compound, space group, system, functional, remark, result
MgAl2, P-3m1, -, r2SCAN, -, density of states within about 0.4 eV of the Fermi energy 0.404 states/eV per atom
HfSSe, "P-6m2, #187", -, PW91, "doubtful: the average over energy may be far from the value at the Fermi level itself, and can even change the other way", density of states within about 0.4 eV of the Fermi energy 0.214 states/eV per atom
GeSi₂C₂Sn, "P3m1, #156", "Ga at the Si position (GaSi) (next to 4 Ge), 25% Ga", r2SCAN, -, density of states within about 0.4 eV of the Fermi energy 0.126 states/eV per atom
Si₄SnGe₃, "Pm-3m, #221", -, r2SCAN, -, density of states within about 0.4 eV of the Fermi energy 0.554 states/eV per atom
Ta₂TiVSe₈, "C2/m, #12", -, PBE, -, density of states within about 0.4 eV of the Fermi energy 0.530 states/eV per atom; near-EF spin polarization 32.84 %; maximum local spin moment 1.515 μB
HfTiTe4, P-3m1, -, PBE+D3(BJ), -, density of states within about 0.4 eV of the Fermi energy 0.393 states/eV per atom
Ti₂TaNbRu₄, "R-3m, #166", -, r2SCAN, -, density of states within about 0.4 eV of the Fermi energy 1.022 states/eV per atom
VNiSi, F-43m, -, PBE, doubtful, density of states within about 0.4 eV of the Fermi energy 0.952 states/eV per atom; near-EF spin polarization 73.73 %
W4Te3S5, -, sheet, LDA, -, density of states within about 0.4 eV of the Fermi energy 0.238 states/eV per atom
TaMnRuAl, "F-43m, #216", "Cu at the Mn position (CuMn), 25% Cu", BLYP, doubtful, density of states within about 0.4 eV of the Fermi energy 0.544 states/eV per atom
C₂As₂Te, -, two-dimensional (2D) nanosheet, PBE, -, density of states within about 0.4 eV of the Fermi energy 0.231 states/eV per atom
RuNiSi₄, "P4/mmm, #123", -, RPBE, -, density of states within about 0.4 eV of the Fermi energy 0.358 states/eV per atom
TiNbRu₂, "Fm-3m, #225", "Mo at the Ti position (MoTi), 25% Mo", WC, doubtful, density of states within about 0.4 eV of the Fermi energy 1.052 states/eV per atom
HfMoCN, "P3m1, #156", -, PBEsol, -, density of states within about 0.4 eV of the Fermi energy 0.361 states/eV per atom
Ca₂SnGe, "Amm2, #38", -, PBEsol+D3, -, density of states within about 0.4 eV of the Fermi energy 0.461 states/eV per atom
HfNbAlC, "P-3m1, #164", "B at the C position (BC) (next to 6 Nb), 1 in 8", r2SCAN, -, density of states within about 0.4 eV of the Fermi energy 0.321 states/eV per atom
Hf₅CN₄, "I4/m, #87", "neutral H at an interstitial site (Hᵢ), 30-atom cell", LAK, -, density of states within about 0.4 eV of the Fermi energy 0.257 states/eV per atom
La₃Y, "P6₃/mmc, #194", "Lu at the Y position (LuY), 1 in 6", WC, -, density of states within about 0.4 eV of the Fermi energy 1.724 states/eV per atom
MnP-type NiSi, Pnma, "Ge substituting for Si, 1 in 16", RPBE, -, density of states within about 0.4 eV of the Fermi energy 0.295 states/eV per atom
WTiS₂Te₂, "P-6m2, #187", "Cl at the Te position (ClTe), 12.5% Cl", LDA, -, density of states within about 0.4 eV of the Fermi energy 0.481 states/eV per atom; net spin magnetisation per cell 0.000 μB; maximum local spin moment 0.001 μB
WTiSe₄, "P-6m2, #187", "Nb at the W position (NbW), 1 in 4", optB86b-vdW, -, density of states within about 0.4 eV of the Fermi energy 0.468 states/eV per atom
Hf3TaSe7Te, P3m1, "neutral Se vacancy (site 7 of 7), 36-atom cell", r2SCAN, -, density of states within about 0.4 eV of the Fermi energy 0.378 states/eV per atom
ThGeSe, I4/mmm, -, r2SCAN, doubtful, density of states within about 0.4 eV of the Fermi energy 0.171 states/eV per atom
Fe₃NiAsP, "Pmn2₁, #31", -, PBEsol, -, "density of states within about 0.4 eV of the Fermi energy 0.840 states/eV per atom; near-EF spin polarization -45.88 %; maximum local spin moment 1.688 μB; energy of mixing ΔE_mix (reference states: Fe₃NiP₂ and Fe₃NiAs₂, both in space group Pmn21) 5.893 meV atom⁻¹"